r²SCAN+rVV10//rev-vdW-DF2 gives the surface reaction CH3CH(CH3)NC(CH3)NC(CH2)CH3* + O* ⟶ CH3CH(CH2)NC(CH3)NC(CH2)CH3* + OH* on the Cu(111) slab (remark: not checked against measurements) a ΔE_r (each adsorbed species calculated separately) of 0.04 eV.